Computed values

Formula  Symmetry  Case  Functional  Remark  Result
CH2OH adsorbate on Ir(100)  -  -  optB88-vdW//rev-vdW-DF2  the same calculation in rev-vdW-DF2 missed its lab check; some starts fell apart, so it may be short-lived  formation energy relative to CH4(g), H2O(g) and H2(g) 0.56 eV
Si0.5Ge0.5(100)-(2×1):Cl with one Cl per dimer atom  -  Al atom (in C4H10AlO; bonded to O and C, and to Cl of the surface) of reacted AlMe2(OiPr) (split into C4H10AlClO (with Cl from the slab, with no bond to the surface) and CH3 (on Ge)), adsorption density 0.82 nm⁻²  r²SCAN on r²SCAN+rVV10 geometries  one random arrangement of the alloy; other products may be lower  initial-state Bader charge of Al (no core hole) 2.33 e; atoms-in-molecules (AIM) charge on Al with the core vacancy present and its charge counted 2.48 e; change in adsorbate Bader electron population from the ground state to the core-hole state (overestimates electron transfer) 0.36
reaction Pt(MeCp)(CH3)3(g) + (CH3)3CNH2(g) → Pt(s) + CH3C(CH2)NH2(g) + 5 C2H4(g)  -  -  rev-vdW-DF2  this method missed its lab check, putting depositions too far uphill  electronic reaction energy ΔEr 2.63 eV; thermodynamic driving force as ΔG of reaction at 200 °C, each gas at 1 bar -0.62 eV; thermodynamic driving force as ΔG of reaction at 300 °C, each gas at 1 bar -1.24 eV; thermodynamic driving force as ΔG of reaction at 400 °C, each gas at 1 bar -1.84 eV
cleavage of the Ge–O bond of GeH3-OH by F⁻ in water  -  1 M etchant, 3 more waters treated explicitly, associative channel  r²SCAN-D4/SMD//B3LYP-D4  this method missed its lab check  free energy of the pre-reaction complex with respect to the isolated reactants at 25 °C 20.3 kJ mol⁻¹; relative free energy of the product complex (PC) at 25 °C, with the sum of the isolated reactants set to zero 81.1 kJ mol⁻¹
SiH3N(CH3)2 adsorbed on Si-terminated CoSi2(111) precovered with 5.4 Co per nm²  -  surface cell area 1.12 nm²  r²SCAN+rVV10//rev-vdW-DF2  the same calculation in rev-vdW-DF2 missed its lab check on clean surfaces; may include the slab's own magnetism; an adsorbed state may be short-lived; it may split as it lands; it binds differently on the clean surface  change in E_ads with respect to the pristine surface (positive = less strongly bound) -1.93 eV
alpha-Al2O3  -  Be_Al defect, spin-3/2 center with charge +2 and roughly C3 symmetry  r²SCAN on HSE06 geometries  -  total spin population on the Al atoms -0.06 electrons; total spin population on the Be atoms -0.01 electrons; total spin population on the O atoms 3.06 electrons
non-crystalline In2O3  -  O atom (bonded to 3 In; 2.69 Å from the defect) at an O vacancy holding one H (charge +1; as H on metal; the missing O was bonded to 4 In; nearest metals In at 2.2 Å, In at 2.3 Å, In at 2.3 Å, In at 2.6 Å and In at 3.9 Å)  r²SCAN  not checked against measurements; a learned potential made the glass; without the cell's charged background, about 0.2 eV higher per unit of positive charge; with the core hole its sign may differ  initial-state O 1s core-level binding energy shift relative to the O average in the defect-free film 0.00 eV; initial-state contribution to the O 1s binding energy shift, referenced to the same atom with no defect present 0.35 eV
Ru at the coincidence interface of Ir(111) with Si-terminated 3C-SiC(111)  -  one solute atom per 0.77 nm², matched at 4:3 surface cells, rotated by 30°, SiC strained by 1.9% and 1.9%  GGA-PBEsol  the same calculation in r2SCAN missed its lab check; an idealized interface, with no sites tried inside the SiC; the conductor would break within itself first  Rice-Wang ΔW_sep per solute, solute retained on the cleaved Ir surface (< 0 embrittling) -0.08 eV
t-phase ZrO2 (space group P42/nmc) with 9.38 cation% Ga and 9.38 cation% V  -  0 GPa, Zr26Ga3V3O64 quasirandom supercell, single configuration  r²SCAN  not checked against measurements; the tetragonal cell is distorted, and is tetragonal only on average  pseudocubic lattice parameter, shortest axis 5.051 Å; intermediate axis length of the pseudocubic unit cell 5.071 Å; longest pseudocubic lattice constant 5.301 Å
amorphous oxide of In and Zn in the atomic ratio 1:5  -  Zn atom (bonded to 4 O at 1.94 to 2.01 Å), defect-free quenched configuration #4  r²SCAN with semicore states  such values missed their lab check; a learned potential made the glass  ⁶⁷Zn quadrupolar coupling constant C_Q 22.1 MHz
monoclinic HfO2  P21/c  C on O's site next to Mg on Hf's site, charge -1, spin 1/2, on the O site with 3 Hf at a mean 2.08 Å, about C1 symmetry, nucleus: Hf with 7 O at 2.03 to 2.23 Å, 3.08 Å from the atom with the most spin  HSE  this charge is never the stable one  net unpaired spin inside the atomic Voronoi polyhedron 0.014 electrons; net s-electron spin within the atom's projector augmented-wave sphere 0.001 electrons; atomic p spin population ρp (PAW sphere) 0.001 electrons; d-projected spin magnetization within the atom's PAW sphere 0.011 electrons
Fe  Im-3m, No. 229  [110] tensile deformation with full transverse and shear relaxation  GGA-PBEsol  -  lateral strain ε_lat normal to the plane containing the load axis and [001] at 1% longitudinal tensile strain -0.1 %; lateral strain ε_lat normal to the plane containing the load axis and [001] at 2.5% longitudinal tensile strain -0.2 %; lateral strain ε_lat normal to the plane containing the load axis and [001] at 5% longitudinal tensile strain -0.4 %; lateral strain ε_lat normal to the plane containing the load axis and [001] at 7.5% longitudinal tensile strain -0.5 %; lateral strain ε_lat normal to the plane containing the load axis and [001] at 10% longitudinal tensile strain -0.5 %; lateral strain ε_lat normal to the plane containing the load axis and [001] at 12.5% longitudinal tensile strain -0.4 %
oxygen vacancy with an added sulfur atom near the interface of orthorhombic Hf0.5Zr0.5O2(100) deposited on amorphous SiO2  -  0.3 Å deep in the o-phase Hf0.5Zr0.5O2, relative to interface 1  HISS  one site in one model; the same calculation in HSE06 missed its lab check  position of the +2/0 level above the valence-band top of orthorhombic Hf0.5Zr0.5O2 3.18 eV; position of the 0/-1 level above the valence-band top of orthorhombic Hf0.5Zr0.5O2 6.01 eV
monoclinic ZrO2  P21/c  Pb on Zr's site, net spin 0 μB at charge 0 and 1 μB at charge -1  DD-r²SCAN  one charge is never the lowest (negative U); from an extrapolated curve; such barriers missed their lab check, and real ones can be far lower  electron capture barrier Eb (classical, CCD, initial charge state q = 0) 0.37 eV
HfFI3 + HF → HfF2I2 + HI (gas-phase protonolysis)  -  -  ωB97M-V//ωB97X-D3(BJ)  this method missed its lab check on activation energies  enthalpy of the singlet transition state relative to the separated reactants at 298 K -2.5 kJ mol⁻¹
asymmetric Σ3 [1-10] tilt grain boundary with (77-5)/(-1 -1 11) boundary planes in fcc Ag  -  -  r²SCAN + Landauer transport  this method missed its lab check; may depend on the cell's size  area-normalized resistance 0.114 fΩ m²; electron reflection coefficient R (mean), (77-5) side incidence 9.23 %; electron reflection coefficient R (mean), (-1 -1 11) side incidence 8.68 %; ballistic Landauer conductance per unit area 0.7867 ×10¹⁵ S/m²